DFT results

compound & symmetry & method & result \\
\hline
AuNi$_2$Se$_3$ & P$\bar{3}$m1, No. 164 & r2SCAN & unscreened free-carrier plasma energy ħω_p 2.68 eV; minimum unscreened ħω_p over polarizations 1.88 eV; first (lowest) plasmon energy 19.18 eV; localised surface plasmon Q factor (−ε$_1$/ε$_2$) for 633 nm light 0.12; solar absorptivity of the opaque material 42 %; luminous transmittance T$_{lum}$ for a 10 nm thin film 21 % \\
AuNi$_2$Sc$_3$ & P4/mmm, No. 123 & r2SCAN & unscreened free-carrier plasma energy ħω_p 6.09 eV; minimum unscreened ħω_p over polarizations 5.54 eV; first (lowest) plasmon energy 12.60 eV; localised surface plasmon Q factor (−ε$_1$/ε$_2$) for 633 nm light 0.17; solar absorptivity of the opaque material 40 %; luminous transmittance T$_{lum}$ for a 10 nm thin film 50 % \\
Al$_4$ZnBa$_3$ & Pmmn, No. 59 & r2SCAN & unscreened free-carrier plasma energy ħω_p 2.04 eV; minimum unscreened ħω_p over polarizations 1.02 eV; first (lowest) plasmon energy 10.05 eV; solar absorptivity of the opaque material 49 %; luminous transmittance T$_{lum}$ for a 10 nm thin film 25 %; width of the energy range where the principal components of Re ε differ in sign 0.00 eV \\
Pt5Ag3 & Amm2 & r2SCAN & unscreened free-carrier plasma energy ħω_p 4.85 eV; minimum unscreened ħω_p over polarizations 4.02 eV; first (lowest) plasmon energy 23.85 eV; localised surface plasmon Q factor (−ε$_1$/ε$_2$) for 633 nm light 0.67; solar absorptivity of the opaque material 28 %; luminous transmittance T$_{lum}$ for a 10 nm thin film 23 % \\
Ga$_2$Zn$_2$Hf$_3$ & Immm, No. 71 & r2SCAN & unscreened free-carrier plasma energy ħω_p 4.52 eV; minimum unscreened ħω_p over polarizations 2.91 eV; first (lowest) plasmon energy 16.76 eV; solar absorptivity of the opaque material 47 %; luminous transmittance T$_{lum}$ for a 10 nm thin film 31 %; width of the energy range where the principal components of Re ε differ in sign 0.00 eV \\
AlGa$_4$Mg$_2$Ba & R$\bar{3}$m, No. 166 & r2SCAN & unscreened free-carrier plasma energy ħω_p 5.33 eV; minimum unscreened ħω_p over polarizations 2.50 eV; first (lowest) plasmon energy 11.66 eV; localised surface plasmon Q factor (−ε$_1$/ε$_2$) for 633 nm light 0.58; solar absorptivity of the opaque material 26 %; luminous transmittance T$_{lum}$ for a 10 nm thin film 17 % \\
InPt$_6$Ti & P4/mmm, No. 123 & r2SCAN & unscreened free-carrier plasma energy ħω_p 3.39 eV; solar absorptivity of the opaque material 38 %; luminous transmittance T$_{lum}$ for a 10 nm thin film 9 %; width of the energy range where the principal components of Re ε differ in sign 0.00 eV; mean imaginary dielectric constant ε₂ due to interband transitions at wavelengths of 800 to 2500 nm 37 \\
Y$_5$AsSe$_4$ & Immm, No. 71 & r2SCAN & unscreened free-carrier plasma energy ħω_p 5.67 eV; minimum unscreened ħω_p over polarizations 5.49 eV; first (lowest) plasmon energy 2.24 eV; width of the transparency window above the plasmon 0.00 eV; localised surface plasmon Q factor (−ε$_1$/ε$_2$) for 633 nm light 1.5; solar absorptivity of the opaque material 38 % \\
Ni$_5$MgAs$_3$ & Cmcm, No. 63 & r2SCAN & unscreened free-carrier plasma energy ħω_p 2.53 eV; minimum unscreened ħω_p over polarizations 2.35 eV; first (lowest) plasmon energy 18.23 eV; localised surface plasmon Q factor (−ε$_1$/ε$_2$) for 633 nm light 0.32; solar absorptivity of the opaque material 42 %; luminous transmittance T$_{lum}$ for a 10 nm thin film 32 % \\
ordered AuGa$_{1.5}$Al$_{0.5}$ & P$\bar{4}$m2, No. 115 & r2SCAN & unscreened free-carrier plasma energy ħω_p 7.48 eV; minimum unscreened ħω_p over polarizations 7.26 eV; first (lowest) plasmon energy 14.83 eV; localised surface plasmon Q factor (−ε$_1$/ε$_2$) for 633 nm light 0.35; solar absorptivity of the opaque material 28 %; luminous transmittance T$_{lum}$ for a 10 nm thin film 24 % \\
Pt$_7$ScY$_2$P$_3$ & I$\bar{4}$m2, No. 119 & r2SCAN & unscreened free-carrier plasma energy ħω_p 3.22 eV; minimum unscreened ħω_p over polarizations 1.95 eV; first (lowest) plasmon energy 14.39 eV; solar absorptivity of the opaque material 48 %; luminous transmittance T$_{lum}$ for a 10 nm thin film 21 %; width of the energy range where the principal components of Re ε differ in sign 0.00 eV \\
Cu$_2$AcYGe$_2$ & P$\bar{3}$m1, No. 164 & r2SCAN & unscreened free-carrier plasma energy ħω_p 2.47 eV; minimum unscreened ħω_p over polarizations 1.68 eV; first (lowest) plasmon energy 13.53 eV; localised surface plasmon Q factor (−ε$_1$/ε$_2$) for 633 nm light 0.06; solar absorptivity of the opaque material 51 %; luminous transmittance T$_{lum}$ for a 10 nm thin film 33 % \\
Ni2AuGa2 & P4/mbm & r2SCAN & unscreened free-carrier plasma energy ħω_p 5.21 eV; minimum unscreened ħω_p over polarizations 4.94 eV; first (lowest) plasmon energy 14.22 eV; solar absorptivity of the opaque material 43 %; luminous transmittance T$_{lum}$ for a 10 nm thin film 21 %; width of the energy range where the principal components of Re ε differ in sign 0.00 eV \\
In$_2$Ag$_3$La & Cmmm, No. 65 & r2SCAN & unscreened free-carrier plasma energy ħω_p 5.11 eV; minimum unscreened ħω_p over polarizations 4.76 eV; first (lowest) plasmon energy 10.81 eV; localised surface plasmon Q factor (−ε$_1$/ε$_2$) for 633 nm light 0.47; solar absorptivity of the opaque material 38 %; luminous transmittance T$_{lum}$ for a 10 nm thin film 31 % \\
SnGa$_2$Ta$_5$ & I4/mcm, No. 140 & r2SCAN & unscreened free-carrier plasma energy ħω_p 3.14 eV; minimum unscreened ħω_p over polarizations 2.99 eV; first (lowest) plasmon energy 19.56 eV; solar absorptivity of the opaque material 47 %; luminous transmittance T$_{lum}$ for a 10 nm thin film 26 %; width of the energy range where the principal components of Re ε differ in sign 0.00 eV \\
Au$_3$Ge & Pmm2, No. 25 & r2SCAN & unscreened free-carrier plasma energy ħω_p 6.81 eV; minimum unscreened ħω_p over polarizations 6.56 eV; first (lowest) plasmon energy 11.79 eV; localised surface plasmon Q factor (−ε$_1$/ε$_2$) for 633 nm light 0.78; solar absorptivity of the opaque material 27 %; luminous transmittance T$_{lum}$ for a 10 nm thin film 24 % \\
Hf$_4$CAs$_2$N & P$\bar{3}$m1, No. 164 & r2SCAN & unscreened free-carrier plasma energy ħω_p 3.95 eV; minimum unscreened ħω_p over polarizations 2.71 eV; first (lowest) plasmon energy 20.39 eV; solar absorptivity of the opaque material 48 %; luminous transmittance T$_{lum}$ for a 10 nm thin film 30 %; width of the energy range where the principal components of Re ε differ in sign 0.00 eV \\
Ta4NbRu5 & P4/mmm & r2SCAN & unscreened free-carrier plasma energy ħω_p 4.80 eV; minimum unscreened ħω_p over polarizations 3.57 eV; first (lowest) plasmon energy 15.59 eV; solar absorptivity of the opaque material 40 %; luminous transmittance T$_{lum}$ for a 10 nm thin film 18 %; width of the energy range where the principal components of Re ε differ in sign 0.00 eV \\
In$_4$PdMg & Cmcm, No. 63 & r2SCAN & unscreened free-carrier plasma energy ħω_p 4.99 eV; minimum unscreened ħω_p over polarizations 4.24 eV; first (lowest) plasmon energy 11.81 eV; localised surface plasmon Q factor (−ε$_1$/ε$_2$) for 633 nm light 0.76; solar absorptivity of the opaque material 24 %; luminous transmittance T$_{lum}$ for a 10 nm thin film 14 % \\
Mg$_6$SrGe$_2$ & P4/mmm, No. 123 & r2SCAN & unscreened free-carrier plasma energy ħω_p 4.80 eV; minimum unscreened ħω_p over polarizations 4.57 eV; first (lowest) plasmon energy 12.19 eV; localised surface plasmon Q factor (−ε$_1$/ε$_2$) for 633 nm light 0.16; solar absorptivity of the opaque material 36 %; luminous transmittance T$_{lum}$ for a 10 nm thin film 16 % \\
Zn$_{12}$Mg$_5$Sr$_2$ & R$\bar{3}$m, No. 166 & r2SCAN & unscreened free-carrier plasma energy ħω_p 4.02 eV; minimum unscreened ħω_p over polarizations 3.63 eV; first (lowest) plasmon energy 11.41 eV; localised surface plasmon Q factor (−ε$_1$/ε$_2$) for 633 nm light 1.0; solar absorptivity of the opaque material 24 %; luminous transmittance T$_{lum}$ for a 10 nm thin film 20 % \\
YAgAu & I4mm & r2SCAN & unscreened free-carrier plasma energy ħω_p 4.66 eV; minimum unscreened ħω_p over polarizations 4.60 eV; first (lowest) plasmon energy 10.81 eV; solar absorptivity of the opaque material 48 %; luminous transmittance T$_{lum}$ for a 10 nm thin film 25 %; width of the energy range where the principal components of Re ε differ in sign 0.00 eV \\
In12Sn3Sb & P4/mmm & r2SCAN & unscreened free-carrier plasma energy ħω_p 7.82 eV; minimum unscreened ħω_p over polarizations 6.22 eV; first (lowest) plasmon energy 11.70 eV; localised surface plasmon Q factor (−ε$_1$/ε$_2$) for 633 nm light 1.5; solar absorptivity of the opaque material 14 %; luminous transmittance T$_{lum}$ for a 10 nm thin film 13 % \\
Y5Rh6Zn & Immm & r2SCAN & unscreened free-carrier plasma energy ħω_p 3.67 eV; minimum unscreened ħω_p over polarizations 3.29 eV; first (lowest) plasmon energy 11.81 eV; localised surface plasmon Q factor (−ε$_1$/ε$_2$) for 633 nm light 0.35; solar absorptivity of the opaque material 41 %; luminous transmittance T$_{lum}$ for a 10 nm thin film 39 % \\